DFT results

Calculations on Si3GeO8 (No. 148) (+3% biaxial strain in (0001), no Poisson relaxation) with rev-vdW-DF2 yield a hole mass (harmonic mean over directions) of 1.207 m_e.

Calculations on an ultrathin sheet of Ga4TeSeS2 (biaxially strained in plane by +1%) with r2SCAN+D3(BJ) yield a hole mass (harmonic mean over directions) of 0.220 m_e, an energy relative to the unstrained cell of 1.755 meV/atom and a mean in-plane stress, positive in tension of 0.944 N/m.

With rev-vdW-DF2, we obtain for SbFeO3 (No. 99) (remark: doubtful) a hole mass (harmonic mean over directions) of 2.583 m_e.

With PBEsol, we obtain for ZnGe2O5 (Cmcm) (remark: doubtful) a hole mass (harmonic mean over directions) of 1.276 m_e.

With PBEsol, we obtain for SnSiO4 (No. 216) (remark: doubtful) a hole mass (harmonic mean over directions) of 2.511 m_e.

Calculations on GeBi2Sb2I2 (R-3m) with vdW-DF-cx (remark: doubtful: the gap is so narrow that the bands may be inverted) yield a hole mass (harmonic mean over directions) of 0.036 m_e.

With GLLB-SC, we obtain for MgGeO2 (No. 99) a hole mass (harmonic mean over directions) of 1.700 m_e.

With revTPSS, we obtain for NbBiLi2O6 (No. 225) (at the lattice parameters of Li2TaNbO6) (remark: doubtful) a hole mass (harmonic mean over directions) of 1.484 m_e.

With r²SCAN, we obtain for SnSrLi2S4 (No. 121) (pressure: 2 GPa) a hole mass (harmonic mean over directions) of 0.815 m_e.

Calculations on ZrHfCl8 (No. 3) (+2% biaxial strain in (100), no Poisson relaxation) with LDA (remark: doubtful) yield a hole mass (harmonic mean over directions) of 2.101 m_e.

Calculations on AsB3O6 (No. 5) with PBEsol yield a hole mass (harmonic mean over directions) of 3.175 m_e.

With PBE, we obtain for InScSi2O7 (No. 5) (+1.5% shear deformation between [010] and [001]) a hole mass (harmonic mean over directions) of 2.507 m_e.

Calculations on SnGe3O8 (Cmmm) (-1.5% uniaxial strain along [001]) with r2SCAN+D3(BJ) yield a hole mass (harmonic mean over directions) of 1.362 m_e, an energy relative to the unstrained cell of 3.184 meV/atom and a uniaxial stress, positive in tension of -6.732 GPa.

With PBEsol, we obtain for NbTaLiNaS6 (No. 146) a hole mass (harmonic mean over directions) of 1.020 m_e.

Calculations on YLa3O6 (No. 148) (-3% biaxial strain in (0001), no Poisson relaxation) with PBE (remark: doubtful) yield a hole mass (harmonic mean over directions) of 2.540 m_e and an energy relative to the unstrained cell of 28.79 meV/atom.

With PBEsol, we obtain for Y3CdAlS7 (P63) (remark: doubtful) a hole mass (harmonic mean over directions) of 0.873 m_e.